the (100) triclinic VO2 surface in P-1 (13.8 Å thick) was studied in DFT-r2SCAN, where its largest on-site spin moment equals 1.455 μB. Mo substituting for Sn in L12 Pd3Sn in Pm-3m (1 in 8) was studied in r2SCAN0, where its computed HOMO-LUMO energy gap ΔEHL equals 0.000 eV and its largest on-site spin moment equals 1.864 μB. Within AM05, neutral H at an interstitial site in trigonal Sc2Se in P-3m1 (relative to the pure elements, supercell of 27 atoms) (remark: doubtful: it includes the strain energy of another functional's geometry) is found to have a ΔEf of -1.15 eV. orthorhombic ordered Ba3Hf1.5Zr0.5O7 in Amm2 was studied in DFT-PBEsol, where its computed Eg equals 3.39 eV. the (11-20) hexagonal CaYRh4Sn2 surface in P-6m2 (11.1 Å thick) was studied in DFT-PBEsol, where its electron work function equals 4.05 eV. Within DFT-PBEsol, Hf3ZnO in Cmcm is found to have a near-Fermi-level density of states (DOS, window half-width ≈ 0.4 eV) of 0.608 states/eV per atom. Within r2SCAN+D3(BJ), an As dopant on an O site (5-fold site) in rhombohedral Ba3V2O8 in R-3m (1-in-16 replacement) is found to have a substitution energy E_sub of 6.78 eV. the (311) cubic RhSn2 surface in Fm-3m (11.4 Å thick) was studied in vdW-DF3-opt1, where its electron work function equals 4.73 eV. A neutral Se vacancy (site 2 of 5) in Hf3Sn2Se5Te5 in P1 (30-atom cell, from the pure elements) was studied in PET-OMAD-S (machine-learned potential) (remark: doubtful: it includes the strain energy of another functional's geometry), where its ΔEf equals 0.45 eV. HfZr2PtAu2Al3 in Amm2 was studied in DFT-r2SCAN, where its ΔHf equals -0.89 eV per atom. the (110) orthorhombic BaCa2Au2 surface in Cmc21 (8.3 Å thick) was studied in DFT-r2SCAN, where its surface energy equals 0.65 J m-2. Within DFT-PBEsol, Fe6NiGaN2 in Fm-3m is found to have a near-Fermi-level density of states (DOS, window half-width ≈ 0.4 eV) of 1.071 states/eV per atom, an electron spin polarization in an energy window around EF of -17.90 % and a largest on-site spin moment of 1.467 μB.